DFT results

Q: What does r2SCAN+rVV10 give for monoclinic Ba₂Sr₄N₃H₃ (Cm)?
A: The theoretical band gap is 1.9 eV.